{"compound": "cubic Ga3OsBa", "space_group": "No. 221", "method": "r²SCAN", "N_5d(E_F) of Ba in states/(eV·Ba atom)": 0.84, "N_5d(E_F) of Os in states/(eV·Os atom)": 0.47, "N_4s(E_F) of Ga in states/(eV·Ga atom)": 0.002, "N_4p(E_F) of Ga in states/(eV·Ga atom)": 0.17}
{"compound": "tetragonal Al4InZn3Ba2", "space_group": "No. 115", "method": "r²SCAN", "N_5d(E_F) of Ba in states/(eV·Ba atom)": 0.54, "N_3d(E_F) of Zn in states/(eV·Zn atom)": 0.012, "N_5s(E_F) of In in states/(eV·In atom)": 0.031, "N_5p(E_F) of In in states/(eV·In atom)": 0.24, "N_3p(E_F) of Al in states/(eV·Al atom)": 0.44}
{"compound": "orthorhombic PtW", "space_group": "No. 51", "method": "r²SCAN", "N_5d(E_F) of W in states/(eV·W atom)": 0.67, "N_5d(E_F) of Pt in states/(eV·Pt atom)": 0.43}
{"compound": "orthorhombic AlRh2Sc6", "space_group": "No. 71", "method": "r²SCAN", "N_3d(E_F) of Sc in states/(eV·Sc atom)": 1.05, "N_4d(E_F) of Rh in states/(eV·Rh atom)": 0.17, "N_3p(E_F) of Al in states/(eV·Al atom)": 0.36}
{"compound": "monoclinic Au2Cu6Mn", "space_group": "No. 12", "method": "r²SCAN", "N_3d(E_F) of Mn in states/(eV·Mn atom)": 0.37, "N_3d(E_F) of Cu in states/(eV·Cu atom)": 0.10, "N_5d(E_F) of Au in states/(eV·Au atom)": 0.077}
{"compound": "orthorhombic Ga2Au2Mg3", "space_group": "No. 65", "method": "r²SCAN", "N_5d(E_F) of Au in states/(eV·Au atom)": 0.068, "N_4s(E_F) of Ga in states/(eV·Ga atom)": 0.082, "N_4p(E_F) of Ga in states/(eV·Ga atom)": 0.36}
{"compound": "trigonal Nb4Ge2CN", "space_group": "No. 164", "method": "r²SCAN", "N_4d(E_F) of Nb in states/(eV·Nb atom)": 0.52, "N_4s(E_F) of Ge in states/(eV·Ge atom)": 0.025, "N_4p(E_F) of Ge in states/(eV·Ge atom)": 0.22, "N_2p(E_F) of C in states/(eV·C atom)": 0.10, "N_2p(E_F) of N in states/(eV·N atom)": 0.11}
{"compound": "orthorhombic ZnAuRhMg", "space_group": "No. 47", "method": "r²SCAN", "N_4d(E_F) of Rh in states/(eV·Rh atom)": 0.36, "N_5d(E_F) of Au in states/(eV·Au atom)": 0.024, "N_3d(E_F) of Zn in states/(eV·Zn atom)": 0.005}
{"compound": "orthorhombic Al5ZnHf2", "space_group": "No. 55", "method": "r²SCAN", "N_5d(E_F) of Hf in states/(eV·Hf atom)": 0.49, "N_3d(E_F) of Zn in states/(eV·Zn atom)": 0.012, "N_3p(E_F) of Al in states/(eV·Al atom)": 0.14}
{"compound": "La12Ru6Bi", "space_group": "Im-3", "method": "r²SCAN", "N_5d(E_F) of La in states/(eV·La atom)": 0.87, "N_4f(E_F) of La in states/(eV·La atom)": 0.091, "N_4d(E_F) of Ru in states/(eV·Ru atom)": 0.66, "N_6s(E_F) of Bi in states/(eV·Bi atom)": 0.018, "N_6p(E_F) of Bi in states/(eV·Bi atom)": 0.56}
{"compound": "monoclinic PdBa8As2", "space_group": "No. 12", "method": "r²SCAN", "N_5d(E_F) of Ba in states/(eV·Ba atom)": 0.70, "N_4d(E_F) of Pd in states/(eV·Pd atom)": 0.041, "N_4s(E_F) of As in states/(eV·As atom)": 0.016, "N_4p(E_F) of As in states/(eV·As atom)": 0.19}
{"compound": "La3Zn2Ga3", "space_group": "Cmcm", "method": "r²SCAN", "N_5d(E_F) of La in states/(eV·La atom)": 0.45, "N_4f(E_F) of La in states/(eV·La atom)": 0.042, "N_3d(E_F) of Zn in states/(eV·Zn atom)": 0.007, "N_4s(E_F) of Ga in states/(eV·Ga atom)": 0.009, "N_4p(E_F) of Ga in states/(eV·Ga atom)": 0.12}